DFT results

Compound; Symmetry; Theory; Result
orthorhombic Ti6VRh5; Cmmm; DFT-r2SCAN; "absorption cross section per particle volume (C_abs/V) for a small sphere immersed in water, 400 to 700 nm 14 μm²/μm³; absorption cross section per particle volume (C_abs/V) for a small sphere immersed in water, 700 to 1350 nm 3.5 μm²/μm³"
antiperovskite Ho3InN; -; DFT-r2SCAN; g(E_F) 0.36 per eV per atom